## 4H-SiC, defect pair of an interstitial fluorine atom and a silicon-on-carbon antisite defect, 4H polytype, charge +3, on the C site with 4 Si at 1.89 Å, atom: F with 2 Si at 1.72 to 1.74 Å, part of the defect
HSE06 ΔSCF on r2SCAN geometries results
remark: such values missed their lab check, which had only other elements
F 1s binding energy minus that of fluorine substituting for carbon in charge state +1: 1.14 eV

## adsorbate-free In2O3(111) in the bixbyite structure, F atom (bonded to 3 In of the surface) of reacted MoF6 (split into F5MoO (with O from the slab, on In) and F (on In)), surface concentration Γ = 0.56 nm⁻²
PBEsol ΔSCF on r2SCAN+rVV10 geometries results
remark: not checked against measurements; other products may be lower
F 1s binding energy shift relative to F bonded to Mo in gas-phase MoF6: -3.51 eV

## bare Ge(100) slab with p(2×2) dimer buckling, F atom (bonded to W, and to Ge of the surface) of intact adsorbed WF6, surface concentration Γ = 0.78 nm⁻²
r2SCAN ΔSCF on r2SCAN+rVV10 geometries results
remark: not checked against measurements; partly dissociated, with a bond stretched by over 18%
F 1s binding energy shift relative to F bonded to W in gas-phase WF6: -3.95 eV
ΔBE_initial(F 1s) vs. F bonded to W in WF6(g): -1.58 eV
F 1s BE shift due to final-state effects, referenced to F bound to W in WF6 vapor: -2.37 eV

## Si0.5Ge0.5(100) surface with OH bound to the Si atom and H to the Ge atom of each dimer, on alternating sides of the row, F atom (bonded to Ge of the surface; accepting an H bond from O) of reacted XeF2 (split into Xe (with no bond to the surface), F (on Ge) and F (on Si)), surface concentration Γ = 0.82 nm⁻²
HSE06 ΔSCF on r2SCAN+rVV10 geometries results
remark: not checked against measurements; one random arrangement of the alloy; other products may be lower
F 1s binding energy shift relative to F bonded to Xe in gas-phase XeF2: -2.35 eV

## pristine monoclinic HfO2(001), F atom (in F4Mo; bonded to Mo; F-Mo 1.80 Å) of reacted MoF6 (split into F4Mo (on Hf and O) and 2 × F (on Hf)), surface concentration Γ = 0.95 nm⁻²
r2SCAN ΔSCF on r2SCAN+rVV10 geometries results
remark: not checked against measurements; the surface is metastable, as it has a lower form; other products may be lower; less sure, as electrons probably drifted into a level that the hole pulls down
F 1s binding energy shift relative to F bonded to Mo in gas-phase MoF6: -1.38 eV
F 1s BE shift due to final-state effects, referenced to F bound to Mo in MoF6 vapor: -1.50 eV

## hydroxylated (0001) slab of hexagonal La2O3 (OH coverage: 10.0 nm⁻²), F atom (in F5W; bonded to W; F-W 1.87 Å) of the adsorbed product of the step O-H* + WF6 → O-WF5* + HF, surface concentration Γ = 0.83 nm⁻²
HSE06 ΔSCF on r2SCAN+rVV10 geometries results
remark: not checked against measurements; one of several forms of this termination; the surface is metastable, as it has a lower form; the product may have lower forms; a little less sure, as it converged slowly
F 1s binding energy shift relative to F bonded to W in gas-phase WF6: -5.06 eV

## AlN(10-10) slab with each top Al terminated by a single OH and each top N by a single H, F atom (in F5W; bonded to W; one of 5 alike) of the adsorbed product of the step O-H* + WF6 → O-WF5* + HF, surface concentration Γ = 1.08 nm⁻²
PBEsol ΔSCF on r2SCAN+rVV10 geometries results
remark: not checked against measurements; the surface is metastable, as it has a lower form; the product may have lower forms
F 1s binding energy shift relative to F bonded to W in gas-phase WF6: -2.53 eV

## tetragonal SrTiO3, defect pair of a substitutional magnesium impurity at the titanium site and a substitutional fluorine impurity at the oxygen site, charge -1, on the O site with 2 Ti at 1.96 Å and 4 Sr at 2.76 Å, atom: F with 1 Mg at 2.00 Å, 1 Ti at 2.12 Å and 4 Sr at 2.60 to 2.95 Å, part of the defect
r2SCAN ΔSCF results
remark: such values missed their lab check, which had only other elements
F 1s binding energy minus that of fluorine substituting for oxygen in charge state +1: -0.06 eV
initial-state contribution to the F 1s core-level shift relative to substitutional F on the O site in charge state +1: -0.26 eV
F 1s XPS shift due to final-state effects (referenced to fluorine substituting for oxygen in the +1 charge state): 0.20 eV

## TiN(111), with a full layer of O in the places of the next N, and H on one O in three, F atom (bonded to Ti of the surface; accepting an H bond from O) of reacted ClF3 (split into Cl (on Ti), 2 × F (on Ti) and HF (with H from the slab, with no bond to the surface)), coverage 1.08 per nm²
PBEsol ΔSCF on r2SCAN+rVV10 geometries results
remark: not checked against measurements; an idealized termination; other products may be lower
ΔE_B(F 1s) + Φ(adsorbate-free surface), relative to the average over 3 F bonded to Cl in gaseous ClF3: -5.10 eV

## corundum (Al2O3), defect pair of a substitutional fluorine impurity at the oxygen site and a substitutional calcium impurity at the aluminum site, charge -2, atom: F with 2 Al at 1.79 to 2.02 Å, 1 Ca at 2.18 Å and 4 O at 2.19 to 2.33 Å, part of the defect
PBEsol ΔSCF on r2SCAN geometries results
remark: such values missed their lab check, which had only other elements
F 1s binding energy minus that of fluorine substituting for oxygen in charge state +1: -4.09 eV

## (0001) face of ruthenium with 25% of its hcp hollows filled by oxygen in a 2×2 superstructure, F atom (bonded to C; one of 6 alike) of intact adsorbed hexafluoroacetylacetone (enol), surface concentration Γ = 0.99 nm⁻²
r2SCAN ΔSCF on r2SCAN+rVV10 geometries results
remark: not checked against measurements
core-level F 1s binding-energy shift (relative to F bonded to C in gaseous Hhfac, a mean over 6 such atoms, after adding the adsorbate-free surface's work function): -2.05 eV
initial-state part of the F 1s shift (relative to F bonded to C in gaseous Hhfac, a mean over 6 such atoms, after adding the adsorbate-free surface's work function): -0.16 eV
final-state (screening) part of the F 1s shift (relative to F bonded to C in gaseous Hhfac, a mean over 6 such atoms, after adding the adsorbate-free surface's work function): -1.89 eV

## bare (101) surface of anatase TiO2, F atom (in C4F6; bonded to C, and to Ti of the surface; F-C 1.32 Å, F-surface Ti 2.55 Å) of reacted hexafluorobutadiene (rearranged), surface concentration Γ = 0.86 nm⁻²
r2SCAN ΔSCF on r2SCAN+rVV10 geometries results
remark: not checked against measurements; other products may be lower
core-level F 1s binding-energy shift relative to F bonded to C in gaseous C4F6, F-C 1.35 Å: 0.64 eV
initial-state part of the F 1s shift (relative to F bonded to C in gaseous C4F6, F-C 1.35 Å): 1.93 eV
final-state (screening) part of the F 1s shift (relative to F bonded to C in gaseous C4F6, F-C 1.35 Å): -1.29 eV

## bare In0.5Ga0.5As(110), F atom (bonded to 2 In of the surface) of reacted ClF3 (split into Cl (on As and In), F (on Ga), F (on In) and F (on Ga and In)), coverage 0.69 per nm²
HSE06 ΔSCF on r2SCAN+rVV10 geometries results
remark: not checked against measurements; the alloy is an ordered stand-in; other products may be lower
F 1s core-electron binding-energy shift relative to molecular ClF3 in the gas phase, F bound to Cl, mean over 3 atoms: -4.26 eV

## cubic Y2O3 in Ia-3, #206, defect pair of a substitutional fluorine impurity at the oxygen site and a substitutional aluminum impurity at the yttrium site, charge -1, on the Y site with 6 O at 2.25 to 2.33 Å, atom: F with 3 Y at 2.26 to 2.38 Å and 2 O at 2.82 to 2.83 Å, part of the defect
r2SCAN ΔSCF results
remark: such values missed their lab check, which had only other elements
F 1s binding energy minus that of fluorine substituting for oxygen in charge state +1: -1.16 eV
initial-state contribution to the F 1s core-level shift relative to substitutional F on the O site in charge state +1: -1.22 eV
F 1s XPS shift due to final-state effects (referenced to fluorine substituting for oxygen in the +1 charge state): 0.06 eV